Calculated properties

## amorphous Si3N4 with 4.3 NH2 and 4.3 NH per nm², reaction [C2H2N3]* + MoO2Cl2 → Cl* + [C2H2N3]MoO2Cl at a full inhibitor layer of 1,2,4-triazole (bound by triazole + NH2* → C2H2N3* + NH3; 3.4 per nm²), 1.16 nm² cell
r2SCAN+rVV10 results
remark: an unconfirmed saddle; one patch of a glass that a learned potential made; the slab has a lower form
reacting Mo-N distance at the transition state: 3.20 Å
reacting Cl-Si distance at the transition state: 2.15 Å
reacting Mo-Cl distance at the transition state: 2.67 Å
reacting N-Si distance at the transition state: 3.01 Å